DFT results

DFT-r2SCAN gives Zr$_2$NiP$_2$(10-10) (P6$_3$/mmc) (film 13.0 angstroms in thickness) a calculated band gap E$_g$ of 0.00 eV.

DFT-HSE06 gives a thin (110)-oriented layer of OsAl (thickness ~11 Å, Ir replacing the outermost Os atoms) a calculated band gap E$_g$ of 0.00 eV.

DFT-r2SCAN gives YHfCu$_4$(110) (P4/mmm) (film 9.4 angstroms in thickness) a calculated band gap E$_g$ of 0.00 eV.

HISS gives NbRh$_2$Zn(100) (I4/mmm) (film 8.1 angstroms in thickness) a calculated band gap E$_g$ of 0.00 eV.

rev-vdW-DF2 gives Sr$_2$Ag(110) (C2/m) (film 12.0 angstroms in thickness) a calculated band gap E$_g$ of 0.00 eV.

r²SCAN+D3(BJ) gives a sheet of Bi4Sb2S2Te7 (P1) (1 layer) a calculated band gap E$_g$ of 1.02 eV.

DFT-HSE06 gives a thin (001)-oriented layer of Sc$_5$Bi$_4$Se (approximately 15 Å thick, indexed in the ordered unit cell, with As on the outermost Bi sites) a calculated band gap E$_g$ of 0.00 eV.

DFT-r2SCAN predicts that Mo$_6$Ag(001) (Fmmm) (film 15.8 angstroms in thickness) has a calculated band gap E$_g$ of 0.00 eV.